elementary step Al(CH₃)Cl* + * → Al(CH₃)* + Cl* on Ru(0001) by r2SCAN+rVV10//rev-vdW-DF2 (remark: this method puts whole depositions too far uphill) -> ΔEr (each adsorbed species calculated separately) -0.46 eV